Simulation summary

With DFT (r2SCAN), we obtain for an O atom (bonded to 2 In and 1 Ga; 2.80 Å from the defect) at interstitial H (charge +1; as a hydroxyl; nearest metals Zn at 2.4 Å, Zn at 2.5 Å, Zn at 2.6 Å, In at 2.8 Å and In at 3.6 Å) in In-Ga-Zn oxide (amorphous, 4:2:3 metal atomic ratio) (remark: not checked against measurements; a learned potential made the glass; includes a lasting rearrangement of the glass; without the cell's charged background, about 0.2 eV higher per unit of positive charge; with the core hole its sign may differ) an initial-state O 1s core-level shift (CLS) from the mean O binding energy in the defect-free film of -0.10 eV and an initial-state ΔBE(O 1s) vs. the same atom without the defect of -0.61 eV.
With optB86b-vdW on r2SCAN geometries, we obtain for Si migration by the vacancy mechanism in CuAl2 (space group I4/mcm) (on Al's site, paired with a vacancy of Al) (remark: not checked against measurements; an upper bound; activation energies built on it missed their lab check) a 3D migration barrier of 0.74 eV and a highest saddle-point energy for solute jumps, relative to the most stable solute–vacancy pair of 0.72 eV.
Calculations on a free-standing (011) film of 8 cation layers cut from monoclinic (P21/c) Hf0.5Zr0.5O2 (Hf and Zr in alternate planes, at +1.5% biaxial strain, bare) with one-shot HSE06 on r2SCAN+rVV10 orbitals and geometries (remark: not checked against measurements) yield a surface energy σ (mean of both faces, relative to the equally strained crystal) of 1.5 J/m², an E$_{rel}$ (ref. bulk m-phase, P21/c, at zero strain) of 457.1 meV per cation and an E$_{bulk}$(parent crystal, same strain) − E$_{bulk}$(monoclinic P21/c, unstrained) of 10.6 meV per cation.
Calculations on perovskite SrTiO3 ((001) film at -2% biaxial strain, space group I4cm) with DFT-PBEsol (remark: not checked against measurements) yield a lowest Γ-point optical phonon frequency (20-atom cell, no LO-TO splitting) of 89 cm^-1 and a frequency of the highest zone-center optical mode (20 atoms per cell, no LO/TO splitting) of 836 cm^-1.
With rev-vdW-DF2//r2SCAN+rVV10, we obtain for the reaction N-H* + HfCp(NMe2)3 → N-Hf(C5H5)(NMe2)2* + HNMe2 (HfCp(NMe2)3 = (cyclopentadienyl)tris(dimethylamido)hafnium) at a full inhibitor layer of 2,2,6,6-tetramethyl-3,5-heptanedione (enol) (bound by Hthd + NH2* → C11H19O2* + NH3; 1.7 per nm²) on amorphous Si$_3$N$_4$, surface groups: 4.3 NH$_2$/nm² + 4.3 NH/nm² (1.16 nm² cell) (remark: not checked against measurements; from a constrained structure, not a true saddle; its edge-sharing tetrahedra may be unusually reactive; one patch of a glass that a learned potential made; the slab has a lower form) a transition-state energy relative to the separated reactants of 6.86 eV, an E$_{TS}$ − E$_{IS}$, with the adsorbed state as initial state (IS) of 7.53 eV and a TS energy on the inhibited surface relative to that on the uninhibited surface, each at its best site of 7.16 eV.
With ωB97M-V//ωB97X-D3(BJ), we obtain for loss of F⁺ from gas-phase TiF(OH)⁺ leaving neutral Ti(OH) (remark: not checked against measurements; a ground state's spin is unsure) an energy of dissociation at 0 K of 16.75 eV.
Calculations on MoO2I adsorbed on Si-terminated tetragonal MoSi2(112) with r2SCAN+rVV10//rev-vdW-DF2 (remark: the same calculation in rev-vdW-DF2 missed its lab check; the surface itself rearranges) yield an E$_{ad}$ (negative = bound) of -5.44 eV and a formation energy ΔE$_f$ with respect to solid molybdenum and gaseous HI, H$_2$O and H$_2$ of -3.53 eV.
With ωB97M-V/SMD//B3LYP-D4, we obtain for the second transition state in the aqueous oxidation of the Si-Si bond of Si(OH)-Si across the dimer of a nine-atom cage cut from Si(100) and capped with H (a cluster model of silicon) by H2O2 (3 further explicit waters, etchant at 1 mol/L, multistep oxidation; at this point: Si-O forms, Si-Si breaks, O-O breaks and 2 H transfers) a Wiberg bond index of the Si–Si bond to the leaving group of 0.65, a central Si atomic charge (IAO) of 0.77 e and a leaving-silicon IAO charge of -0.04 e.
Calculations on SiF$_2$CH$_3$(a) → SiFCH$_3$(a) + F(a) on the Si-terminated (110) face of Mo$_3$Si with optB88-vdW//rev-vdW-DF2 (remark: not checked against measurements) yield a Δ$_r$E for separately adsorbed species of 0.21 eV.
Calculations on Cl abstraction from Cp2ScCl* by AlH$_3$* yielding Cp2Sc* and AlH$_3$Cl* on the Al/Sc termination of Al$_3$Sc(111) with harmonic transition-state theory on rev-vdW-DF2 (remark: this method missed its lab check on barriers; a lower path, on which other bonds change too, may exist; only an estimate, as no saddle converged) yield a log10 of the forward rate coefficient in s⁻¹ per surface site at 200 °C, for unit coverages of the reactants of 5.2, a log10 of the forward rate coefficient in s⁻¹ per surface site at 300 °C, for unit coverages of the reactants of 6.4, a log10 of the forward rate coefficient in s⁻¹ per surface site at 400 °C, for unit coverages of the reactants of 7.3 and a log10(k$_{rev}$/s⁻¹) at 300 °C, per site at unit coverages of 9.9.
With DFT (r2SCAN), we obtain for Al-substituting Ni at the [001] symmetric tilt Σ5 (210) grain boundary in CsCl-type NiAl (one antisite atom per 0.73 nm²) (remark: not checked against measurements; the host has moments that may be an artifact) a Rice-Wang change in work of separation per antisite atom, with the antisite atom left at its as-cleaved site (negative = embrittling) of 0.74 eV, a change in the work of separation per area (antisite atom left where the cleavage finds it) of 0.16 J/m² and a free-surface segregation energy from a substitutional site in bulk NiAl (negative if bound) (antisite atom left where the cleavage finds it) of 0.40 eV.
With HISS, we obtain for an O vacancy near the interface of orthorhombic HfO2(100) on amorphous SiO2 (0.7 Å into the orthorhombic HfO2 from interface 1, total charge +1, reaction: H in the O vacancy → the vacancy + H on a nearby anion) (remark: one path at one site in one model; not checked against measurements) a forward barrier height of 3.26 eV, a reverse reaction barrier of 0.44 eV and a reaction energy (negative = exothermic) of 2.82 eV.